First-principles data

porous organosilicate glass (SiCOH) with two methyl groups to three Si (modelled as Si27C18O45H54), reaction Si-O + H2S → Si-SH + H-O of one molecule with one Si-O bond, at one 1.63 Å bond picked as typical, with the attacked Si bonded to 3 O and 1 C, and the leaving O to 2 Si at an angle of 143° to the bond, with the molecule beside it, before it reacts
functional: r²SCAN+rVV10
remark: the glass is a bond-switching model
distance between the attacked Si and the leaving O: 1.63 Å
distance between the attacked Si and the S of the molecule: 4.48 Å
distance of the transferred hydrogen atom from the molecule's sulfur atom: 1.35 Å
distance between the leaving-group oxygen and the transferring hydrogen: 4.17 Å

fluorosilicate glass (SiOF) with 7% F (modelled as Si36F8O68), reaction Si-O + H2S → Si-SH + H-O of one molecule with one Si-O bond, at one 1.62 Å bond picked as typical, with the attacked Si bonded to 4 O, and the leaving O to 2 Si at an angle of 142° to the bond, with the molecule beside it, before it reacts
functional: r²SCAN+rVV10
remark: the glass is a bond-switching model
distance between the attacked Si and the leaving O: 1.62 Å
distance between the attacked Si and the S of the molecule: 5.68 Å
distance of the transferred hydrogen atom from the molecule's sulfur atom: 1.34 Å
distance between the leaving-group oxygen and the transferring hydrogen: 6.43 Å

borosilicate glass with four B to 15 Si (modelled as Si30B8O72), reaction Si-O + HCl → Si-Cl + H-O of one molecule with one Si-O bond, at one 1.62 Å bond picked as typical, with the attacked Si bonded to 4 O, and the leaving O to 2 Si at an angle of 130° to the bond, with the molecule beside it, before it reacts
functional: r²SCAN+rVV10
remark: the glass is a bond-switching model
distance between the attacked Si and the leaving O: 1.63 Å
distance between the attacked Si and the Cl of the molecule: 3.19 Å
distance of the transferred hydrogen atom from the molecule's chlorine atom: 1.28 Å
distance between the leaving-group oxygen and the transferring hydrogen: 2.83 Å

amorphous Si2N2O, reaction Si-O + H2S → Si-SH + H-O of one molecule with one Si-O bond, at one 1.63 Å bond picked for a low transition state, with the attacked Si bonded to 3 O and 1 N, and the leaving O to 2 Si at an angle of 122° to the bond, with the molecule beside it, before it reacts
functional: r²SCAN+rVV10
remark: a learned potential made the glass
distance between the attacked Si and the leaving O: 1.63 Å
distance between the attacked Si and the S of the molecule: 3.26 Å
distance of the transferred hydrogen atom from the molecule's sulfur atom: 1.34 Å
distance between the leaving-group oxygen and the transferring hydrogen: 3.99 Å

amorphous HfSiO4, reaction Si-O + NH3 → Si-NH2 + H-O of one molecule with one Si-O bond, at one 1.59 Å bond picked for a low product, with the attacked Si bonded to 4 O, and the leaving O to 1 Si and 1 Hf at an angle of 103° to the bond, with the molecule beside it, before it reacts
functional: r²SCAN+rVV10
remark: a learned potential made the glass
distance between the attacked Si and the leaving O: 1.66 Å
distance between the attacked Si and the N of the molecule: 1.94 Å
distance of the transferred hydrogen atom from the molecule's nitrogen atom: 1.02 Å
distance between the leaving-group oxygen and the transferring hydrogen: 2.38 Å